amorphous In-Ga-Zn oxide (In:Ga:Zn = 5:1:3), Ga atom (bonded to 4 O; 2.92 Å from the defect) at interstitial H (charge -1; as H on metal; nearest metals Zn at 1.7 Å, In at 1.9 Å, Zn at 2.5 Å, Ga at 2.9 Å and In at 3.2 Å)
functional: r2SCAN
remark: not checked against measurements; a learned potential made the glass; usually not the lowest form at this charge; without the cell's charged background, about 0.2 eV higher per unit of positive charge; with the core hole its sign may differ
initial-state ΔBE(Ga 1s) vs. the Ga mean in the defect-free film: 0.37 eV
initial-state gallium 1s core-electron binding energy minus that of the same atom without the defect: -0.11 eV

α-quartz SiO2(0001) with 9.7 geminal silanols per nm², then modified (added HF: 0.7 per nm²), recoil ejection of SiF(OH) from the surface, kick along the outward normal to the group SiF(OH) as a whole, which has 2 Si-O bonds to the surface and whose Si lies 3.17 Å below the highest atom, 1.44 nm² cell at 0 K, one trajectory after a recoil of 18.82 eV, the departing fragment being the kicked atoms with any ligands that hung on them, less any that have broken away
functional: r2SCAN molecular dynamics
remark: may be off, as the trajectory didn't conserve energy well
kinetic energy of the departing fragment along the surface normal at t = 138.2 fs: 0.43 eV
kinetic energy of the departing fragment along the surface normal at t = 175.55 fs: 0.67 eV
kinetic energy of the departing fragment along the surface normal at t = 218.84 fs: 0.58 eV
kinetic energy of the departing fragment along the surface normal at t = 251.13 fs: 0.93 eV
kinetic energy of the departing fragment along the surface normal at t = 281.71 fs: 0.72 eV